DFT results

| crystal | space group | system | theory | remark | surface energy [J/m²] |
|---|---|---|---|---|---|
| D022 niobium trialuminide | No. 139 | (100)-oriented surface, 9.6 Å thick film | TM | doubtful: it includes the strain energy of another functional's geometry | 2.40 |
| Ir<sub>5</sub>Rh<sub>4</sub> | No. 71 | (001)-oriented surface, 22.8 Å thick film | HISS | doubtful: it includes the strain energy of another functional's geometry | 3.51 |
| 1T-Li<sub>2</sub>NiO<sub>2</sub> | - | (0001)-oriented surface, 4.9 Å thick film | DFT-PBEsol | - | 0.43 |
| Sc<sub>5</sub>ZrP<sub>6</sub> | No. 12 | (010)-oriented surface, 5.6 Å thick film | PET-OMat-S (machine-learned potential) | - | 1.58 |
| Ni<sub>2</sub>AgCuIn<sub>8</sub> | No. 89 | (110)-oriented surface, 4.6 Å thick film | DFT-r2SCAN | - | 0.67 |
| Sc<sub>2</sub>GeTe<sub>4</sub> | No. 119 | (100)-oriented surface, 5.8 Å thick film | DFT-PBEsol | - | 0.27 |
| IrCoNi<sub>2</sub>Al<sub>4</sub> | No. 107 | (100)-oriented surface, 10.0 Å thick film | BEEF-vdW | doubtful: it includes the strain energy of another functional's geometry | 1.82 |
| Ta<sub>2</sub>WTiC<sub>4</sub> | No. 119 | (100)-oriented surface, 6.6 Å thick film | DFT-r2SCAN | - | 1.61 |
| Ba<sub>2</sub>Pt<sub>2</sub>Al | No. 166 | (10-10)-oriented surface, 3.8 Å thick film | SCAN+rVV10 | doubtful: it includes the strain energy of another functional's geometry | 0.64 |
| Hf<sub>2</sub>ZrN | No. 65 | (100)-oriented surface, 9.6 Å thick film | DFT-r2SCAN | - | 1.89 |
| Ag<sub>2</sub>SbF<sub>8</sub> | No. 12 | (010)-oriented surface, 7.7 Å thick film | DFT-PBEsol | - | 0.11 |
| Ca<sub>2</sub>Pd<sub>2</sub>Cu | No. 43 | (100)-oriented surface, 9.6 Å thick film | DFT-HSE06 | doubtful: it includes the strain energy of another functional's geometry | 0.99 |
| SrMgAu<sub>2</sub>Ge<sub>2</sub> | No. 164 | (11-20)-oriented surface, 4.4 Å thick film | DFT-HSE06 | doubtful: it includes the strain energy of another functional's geometry | 0.81 |
| Fe2Co2Ge | R-3m | (0001) surface, 12.4 Å film | DFT-r2SCAN | - | 2.37 |
| Ta<sub>3</sub>Mo | No. 11 | (010)-oriented surface, 6.9 Å thick film | PET-OMAD-S (machine-learned potential) | - | 2.74 |
| CuAu-type LiBi | - | (110)-oriented surface, 7.1 Å thick film | DFT-PBEsol | doubtful | 0.49 |
| CoNi<sub>2</sub>Zn | No. 123 | (110)-oriented surface, 7.1 Å thick film | DFT-r2SCAN | - | 2.07 |
| Ti<sub>3</sub>MoGa<sub>2</sub> | No. 123 | (110)-oriented surface, 11.3 Å thick film | WC | doubtful: it includes the strain energy of another functional's geometry | 2.04 |
| CuAlGe | No. 216 | (110)-oriented surface, 4.1 Å thick film | DFT-PBEsol | - | 1.09 |
| Fe<sub>2</sub>Pd<sub>3</sub>Ni | No. 12 | (100)-oriented surface, 7.9 Å thick film | DFT-PBEsol | - | 2.09 |
| NbCoGe | No. 62 | (001)-oriented surface, 10.6 Å thick film | SevenNet-l3i5 (machine-learned potential) | - | 2.05 |
| Ir<sub>8</sub>Cu | No. 139 | (100)-oriented surface, 16.2 Å thick film | DFT (LDA) | doubtful: it includes the strain energy of another functional's geometry | 4.00 |
| Au13Cu2 | P-1 | (110) surface, 7.9 Å film | EAM (force field) | - | 1.47 |
| Au3Al2 | Pnma | (100) surface, 17.9 Å film | MS-B86bl | doubtful: it includes the strain energy of another functional's geometry | 1.28 |
| Nb8Co | I4/mmm | (100) surface, 9.6 Å film | DFT-r2SCAN | doubtful: the cells may be in different spin or electronic states, so their differences needn't come from the stated change | 2.49 |
| FePt<sub>4</sub>Zn | No. 123 | (110)-oriented surface, 3.9 Å thick film | MACE-MPA-0 (machine-learned potential) | - | 1.85 |
| Sc<sub>4</sub>ZrRh<sub>5</sub> | No. 123 | (110)-oriented surface, 9.0 Å thick film | DFT-PBEsol | - | 1.76 |
| IrRh3 | I4/mmm | (100) surface, 3.8 Å film | DFT-HSE06 | doubtful: it includes the strain energy of another functional's geometry | 2.69 |
| Sr<sub>2</sub>Cu | No. 12 | (010)-oriented surface, 6.4 Å thick film | r2SCAN+D3(BJ)-ATM | - | 0.62 |
| Ba<sub>6</sub>NO<sub>3</sub>F<sub>2</sub> | No. 12 | (010)-oriented surface, 5.9 Å thick film | DFT-HSE06 | doubtful: it includes the strain energy of another functional's geometry | 0.39 |
| PtPdNi<sub>2</sub> | No. 166 | (11-20)-oriented surface, 4.0 Å thick film | SevenNet-0 (machine-learned potential) | - | 2.00 |
| ZrPtZn<sub>2</sub> | No. 216 | (110)-oriented surface, 4.5 Å thick film | DFT-PBEsol | - | 1.61 |